Calculated properties

According to DFT (LDA), Hf2CoPtSi4 [Pm] (+3% biaxial strain in the (001) plane) has a lattice parameter a of 6.179 Å, a b lattice parameter of 3.056 Å, a lattice parameter c of 6.546 Å, a theoretical density of 9.717 g/cm³, a mean nearest-neighbour (NN) spacing of 2.448 Å and a shortest Hf–neighbor distance in the first coordination shell of 2.614 Å. At the DFT (LDA) level, Pb2TiVS6 [Pmm2] (-0.8% biaxial strain in the (001) plane) shows a lattice parameter a of 4.584 Å, a b lattice parameter of 9.098 Å, a lattice parameter c of 5.132 Å, a theoretical density of 5.474 g/cm³, a mean nearest-neighbour (NN) spacing of 2.336 Å and a shortest V–neighbor distance in the first coordination shell of 2.058 Å.